## P at the Rh/TiN coincidence phase boundary with (111) planes facing each other and N-terminated TiN, most stable site, solute coverage 1 atom per 1.00 nm², 16:13 coincidence cell, 13.9° rotation, TiN strained -0.4% and -0.4%
r2SCAN results
remark: an idealized interface, with no sites tried inside the TiN
r_min(P–Rh) measured from the solute: 2.32 angstrom
r_min(P–N) measured from the solute: 2.85 angstrom
net Bader charge of the P solute: 0.17 e
Voronoi cell volume of the P solute: 12.4 Å³